First-principles data

Task: estimate the AM05 result for YSc₂In₂N₅ [No. 166] (remark: doubtful: it includes the strain energy of another functional's geometry).
Answer: E_f -1.00 eV/atom